Computed values

scalar-relativistic r2SCAN run on isolated Mg⁰–Ru⁰ atom pair, lowest-energy electronic state found finished: energy of the highest occupied orbital at an internuclear distance of 0.5 Å = -5.39 eV, energy of the highest occupied orbital at an internuclear distance of 0.6 Å = -4.84 eV, energy of the highest occupied orbital at an internuclear distance of 0.7 Å = -5.36 eV, energy of the highest occupied orbital at an internuclear distance of 0.8 Å = -4.12 eV, energy of the highest occupied orbital at an internuclear distance of 0.9 Å = -3.56 eV, energy of the highest occupied orbital at an internuclear distance of 1 Å = -4.41 eV
scalar-relativistic r2SCAN run on isolated Cd⁰–Hg⁰ atom pair, lowest-energy electronic state found finished: energy of the highest occupied orbital at an internuclear distance of 0.4 Å = -5.75 eV, energy of the highest occupied orbital at an internuclear distance of 0.45 Å = -5.95 eV, energy of the highest occupied orbital at an internuclear distance of 0.5 Å = -5.67 eV, energy of the highest occupied orbital at an internuclear distance of 0.6 Å = -1.70 eV, energy of the highest occupied orbital at an internuclear distance of 0.7 Å = -3.42 eV, energy of the highest occupied orbital at an internuclear distance of 0.8 Å = -4.55 eV
scalar-relativistic r2SCAN run on isolated N⁰–Cs⁰ atom pair, lowest-energy electronic state found finished: energy of the highest occupied orbital at an internuclear distance of 0.2 Å = -2.34 eV, energy of the highest occupied orbital at an internuclear distance of 0.25 Å = -1.99 eV, energy of the highest occupied orbital at an internuclear distance of 0.3 Å = -3.20 eV, energy of the highest occupied orbital at an internuclear distance of 0.35 Å = -3.58 eV, energy of the highest occupied orbital at an internuclear distance of 0.4 Å = -3.74 eV, energy of the highest occupied orbital at an internuclear distance of 0.45 Å = -3.59 eV
scalar-relativistic r2SCAN run on isolated N⁰–Hf⁰ atom pair, lowest-energy electronic state found finished: energy of the highest occupied orbital at an internuclear distance of 0.5 Å = -3.73 eV, energy of the highest occupied orbital at an internuclear distance of 0.6 Å = -3.82 eV, energy of the highest occupied orbital at an internuclear distance of 0.7 Å = -3.16 eV, energy of the highest occupied orbital at an internuclear distance of 0.8 Å = -2.57 eV, energy of the highest occupied orbital at an internuclear distance of 0.9 Å = -2.65 eV, energy of the highest occupied orbital at an internuclear distance of 1 Å = -3.48 eV